Computed values

formula & system & method & shortest bond from adsorbate C to surface Ir [Å] & shortest bond from adsorbate O to surface Ir [Å] & C-H bond length within the adsorbate [Å] & C-O bond length within the adsorbate [Å] \\
\hline
HCO adsorbed on the Ir(111) surface precovered with 13.6 × 10^14 F atoms/cm² & 1.03 nm² cell & rev-vdW-DF2 & 2.00 & 2.11 & 1.11 & 1.25 \\